| compound | space group | system | functional | remark | result |
|---|---|---|---|---|---|
| Hg2PtCu3 | P-3m1, #164 | - | HSE06 hybrid DFT | without LO-TO splitting | highest Γ-point phonon frequency 169 cm⁻¹ |
| LaPrPt10 | Immm, #71 | - | PET-OMat-S (machine-learned potential) | - | heat of formation -0.76 eV atom⁻¹ |
| ScZn2SbS3O3 | P1, #1 | - | r2SCAN+rVV10 | - | cell volume per atom 15.5 Å3/atom |
| Mg2Zn2STe2Se | Pm, #6 | - | r2SCAN meta-GGA | - | mean Mg-site bond distance (CN = 4) 2.646 Å |
| V3GaO8 | Cm, #8 | - | HSE06 hybrid DFT | - | cell volume per atom 11.4 Å3/atom |
| In4AlAs3Sb2 | R3m, #160 | +0.75% (0001) biaxial strain | r2SCAN meta-GGA | without LO-TO splitting | highest Γ-point phonon frequency 316 cm⁻¹ |
| PtTe5 | Cmmm, #65 | external pressure of 4.5 GPa | optPBE-vdW | without LO-TO splitting | highest Γ-point phonon frequency 157 cm⁻¹ |
| K2MgCdAs2 | P-4m2, #115 | - | DFT (PBEsol) | - | incompressibility 29 GPa |
| YIn2Cu3O6 | C2/m | - | r2SCAN meta-GGA | - | cell volume per atom 14.2 Å3/atom |
| KAlC2O6 | R-3 | - | r2SCAN-L | - | cell volume per atom 11.4 Å3/atom |
| Ca4SiGe | R-3m, #166 | - | r2SCAN meta-GGA | - | conduction-band effective mass 0.43 m_e |
| In2Al3GaP6 | P1, #1 | - | PET-OMAD-S (machine-learned potential) | - | heat of formation -0.41 eV atom⁻¹ |
| Mg4Pd2GaAl | P-6m2 | - | r2SCAN meta-GGA | - | cell parameter a 4.377 Å; length of lattice vector c 8.669 Å; density 4.695 g/cc; average nearest-neighbor distance ⟨dNN⟩ 2.706 Å |
| Zn2InN | P6_3/mmc, #194 | cell parameters taken from Mg2InN | DFT-LDA | - | calculated electronic band gap 0.00 eV |
| InGaAlBSb4 | P222, #16 | - | HSE06 hybrid DFT | - | calculated electronic band gap 0.29 eV |
| RuTeSe | Pmn2_1, #31 | - | DFT (PBEsol) | - | calculated lowest direct band-gap energy E_dir 0.828 eV |
| ZrTaC | R3m, #160 | - | HSE06 hybrid DFT | - | cell volume per atom 15.3 Å3/atom |
| Si2CGe | I-42d, #122 | -0.75% (001) biaxial strain | GFN1-xTB (tight binding) | - | strain energy 1.013 meV atom⁻¹; avg. in-plane stress (+ = tension) -1.366 GPa |
| KNaN2Cl | C2/m | - | HSE06 hybrid DFT | - | heat of formation -0.70 eV atom⁻¹ |
| C3Si7 | I-4m2, #119 | - | DFT (PBEsol) | without LO-TO splitting | highest Γ-point phonon frequency 800 cm⁻¹ |
| NiAgAl4 | P4/mmm | - | HSE06 hybrid DFT | - | cell volume per atom 16.9 Å3/atom |
| Zn2Sc2Zr | I4/mmm | on the lattice of Mg2Sc2Zr | HSE06 hybrid DFT | - | density of states N(E) averaged over approximately EF ± 0.2 eV 0.702 states/eV per atom |
| YCoBN | P4/nmm | - | DFT (PBEsol) | - | density of states N(E) averaged over approximately EF ± 0.2 eV 0.278 states/eV per atom; VRH shear modulus G 118.0 GPa; VRH Young's modulus 298.3 GPa; second-order elastic constant C11 333.4 GPa; second-order elastic constant C12 156.1 GPa; second-order elastic constant C13 135.1 GPa |
| PbGe | Pmma, #51 | cell parameters taken from SnGe | r2SCAN+SOC | - | density of states N(E) averaged over approximately EF ± 0.2 eV 0.125 states/eV per atom |
| Rh2Ga2Ge | P-3m1, #164 | cell parameters taken from Co2Ga2Ge | r2SCAN meta-GGA | - | minimum optical phonon frequency ω_min at the Γ point (imaginary modes negative) 154.0 cm⁻¹ |
| Ba2Ga2O5 | C2/m, #12 | - | DD-RSH-CAM | - | calculated electronic band gap 5.98 eV |
| K2HgSnSe4 | I-42m, #121 | external pressure of 2 GPa | LC-ωPBE | - | calculated lowest direct band-gap energy E_dir 7.143 eV |
| Mo3Cu | P2/m, #10 | cell parameters taken from Mo3Ag | r2SCAN+SOC | - | density of states N(E) averaged over approximately EF ± 0.2 eV 0.745 states/eV per atom; mean Fermi velocity ⟨vF⟩ 3.718 10⁵ m/s |
| Nb4B2SnSb | P-6m2, #187 | - | TM | doubtful: it includes the strain energy of another functional's geometry | heat of formation -0.56 eV atom⁻¹ |
| TiNiCuSi2 | I-4m2, #119 | - | DFT (PBEsol) | - | minimum optical phonon frequency ω_min at the Γ point (imaginary modes negative) 165.4 cm⁻¹; phonon-limited basal-plane resistivity at room temperature 16.11 μΩ·cm; phonon-limited resistivity along the c axis at room temperature 17.52 μΩ·cm; dimensionless electron–phonon coupling λel-ph 0.241; mean free path of electrons at room temperature 8.632 nm |
| Mg2Cd4ZnTe7 | R3m | - | r2SCAN meta-GGA | - | cell volume per atom 33.9 Å3/atom |
| Rb2MnI5Br | I4mm, #107 | - | r2SCAN+rVV10 | - | cell volume per atom 37.2 Å3/atom |